{"formula": "RbNaZrF6", "sg": "P4/nmm", "xc": "r²SCAN", "ρ [g/cm^3]": 3.25, "E_compound − E_competing phases [meV per atom]": 15, "atomisation energy per atom [eV atom⁻¹]": 5.07}
{"formula": "BiAgS2", "sg": "No. 156", "xc": "r²SCAN+D4", "ρ [g/cm^3]": 6.50, "observed": "BiAgS2 (matildite, P-3m1): density 6.99 g/cm³ (calculated from cell, X-ray)"}
{"formula": "V2CdO4", "sg": "No. 88", "xc": "r²SCAN+U", "ρ [g/cm^3]": 5.59, "E_compound − E_competing phases [meV per atom]": -22, "observed": "V2CdO4 (Fd-3m): density 5500 kg/m³"}
{"formula": "PtMnF6", "sg": "No. 148", "xc": "r²SCAN", "ρ [g/cm^3]": 5.70, "E_compound − E_competing phases [meV per atom]": -10, "atomisation energy per atom [eV atom⁻¹]": 3.88, "observed": "density 5.64 g/cm³ (LiSbF6 type, powder)"}
{"formula": "MgLiF3", "sg": "No. 44", "xc": "r²SCAN", "ρ [g/cm^3]": 2.86, "E_compound − E_competing phases [meV per atom]": 60, "atomisation energy per atom [eV atom⁻¹]": 4.69}
{"formula": "Li10Fe9O19", "sg": "P-1", "xc": "r²SCAN+U", "ρ [g/cm^3]": 4.27, "E_compound − E_competing phases [meV per atom]": 47}
{"formula": "Pb3TeO6", "sg": "No. 12", "xc": "r²SCAN", "ρ [g/cm^3]": 8.96, "E_compound − E_competing phases [meV per atom]": 39, "atomisation energy per atom [eV atom⁻¹]": 4.00}
{"formula": "Li2Se", "sg": "No. 62", "xc": "r²SCAN", "ρ [g/cm^3]": 3.07, "E_compound − E_competing phases [meV per atom]": 55, "atomisation energy per atom [eV atom⁻¹]": 3.27, "observed": "Li2Se (Fm-3m): cohesive energy 3.34 eV per atom (heats of formation); Li2Se (fluorite, Fm-3m): density 2.83 g/cm³ (X-ray)"}
{"formula": "Ni6As", "sg": "No. 148", "xc": "PBE", "ρ [g/cm^3]": 9.02, "atomisation energy per atom [eV atom⁻¹]": 4.58, "total density of states (TDOS) at EF [per eV per atom]": 1.55}
{"formula": "HgTe", "sg": "No. 2", "xc": "r²SCAN", "ρ [g/cm^3]": 8.17, "E_compound − E_competing phases [meV per atom]": 57, "atomisation energy per atom [eV atom⁻¹]": 1.51, "observed": "HgTe (F-43m): density 8.079 g/cm³ (single crystal, 290 K), cohesive energy 1.6 eV per atom (298 K)"}
{"formula": "LiPdRhF6", "sg": "P-31c", "xc": "r²SCAN", "ρ [g/cm^3]": 5.18, "E_compound − E_competing phases [meV per atom]": -17, "atomisation energy per atom [eV atom⁻¹]": 3.83}
{"formula": "Co2HgO4", "sg": "No. 51", "xc": "PBE", "ρ [g/cm^3]": 6.74, "E_compound − E_competing phases [meV per atom]": 7, "atomisation energy per atom [eV atom⁻¹]": 4.07, "total density of states (TDOS) at EF [per eV per atom]": 0.63}
{"formula": "ZnIr2V", "sg": "No. 225", "xc": "PBE", "ρ [g/cm^3]": 14.90, "E_compound − E_competing phases [meV per atom]": 101, "atomisation energy per atom [eV atom⁻¹]": 5.61, "total density of states (TDOS) at EF [per eV per atom]": 1.31}
{"formula": "Cu2Rh13", "sg": "No. 139", "xc": "r²SCAN", "ρ [g/cm^3]": 12.03, "E_compound − E_competing phases [meV per atom]": 27, "atomisation energy per atom [eV atom⁻¹]": 5.19, "total density of states (TDOS) at EF [per eV per atom]": 1.17}
{"formula": "Be2Sr2LiN3", "sg": "No. 15", "xc": "r²SCAN+rVV10", "ρ [g/cm^3]": 3.75, "E_compound − E_competing phases [meV per atom]": 52, "atomisation energy per atom [eV atom⁻¹]": 4.45}
{"formula": "Fe2(SO4)2(OH)·H2O", "sg": "No. 1", "xc": "r²SCAN+U", "ρ [g/cm^3]": 3.17, "E_compound − E_competing phases [meV per atom]": 10}